When hexagonal TiSTe (P-6m2, hexagonal) (with the lattice vectors of MoSTe) is calculated with HSE06+D3(BJ) (remark: doubtful), the total magnetic moment per atom is 0.22 Bohr magnetons per atom.
We ran r2SCAN on monoclinic Cr₃Rb₃SeS₅ (Cm, monoclinic) and found that its total magnetic moment per atom is 0.75 Bohr magnetons per atom.
When B2 MnNi is calculated with r2SCAN+rVV10, the total magnetic moment per atom is 2.41 Bohr magnetons per atom.
When hexagonal Ag₃Ni₂Zr (P6/mmm, hexagonal) (with the lattice vectors of ZrNi₂Zn₃) is calculated with r2SCAN, the total magnetic moment per atom is 0.00 Bohr magnetons per atom.
We ran rMS-RPBEl on tetragonal NiCo₄Sc₅ (P4/mmm, tetragonal) (ε_[100] = +2.4%, uniaxial) and found that its total magnetic moment per atom is 0.14 Bohr magnetons per atom.
We ran r2SCAN+D3(BJ) on trigonal ReNb₂ZrS₈ (P3m1, trigonal) (remark: doubtful: two programs disagree under rVV10) and found that its total magnetic moment per atom is 0.15 Bohr magnetons per atom.
When rhombohedral In₂GdRbI₆ (R3, rhombohedral) is calculated with PBEsol, the total magnetic moment per atom is 0.70 Bohr magnetons per atom.
We ran r2SCAN+D3(BJ) on CuC2N2Se2 (P-1) and found that its total magnetic moment per atom is 0.14 Bohr magnetons per atom.